Within PBE0-D3(BJ)//ωB97X-D3(BJ), gaseous Cr(CO)4(SMe2)⁺ (doublet, cation of: tetracarbonyl(dimethyl sulfide)chromium) (remark: a ground state's spin is unsure) is found to have an electronic energy difference E(quartet) − E(doublet) of 0.01 eV.